Computed values

## Ti6BN3 in P21/m
r²SCAN results
shear modulus μ: 115 GPa
Young's modulus E: 293 GPa

## C15 HfNi2 in Fd-3m, #227
PBEsol results
shear modulus μ: 94 GPa
Young's modulus E: 243 GPa

## langasite Ba3Fe3NbSi2O14
r2SCAN+U results
shear modulus μ: 39 GPa
Young's modulus E: 103 GPa

## TiRh8 in I4/mmm, #139
r²SCAN results
shear modulus μ: 142 GPa
Young's modulus E: 361 GPa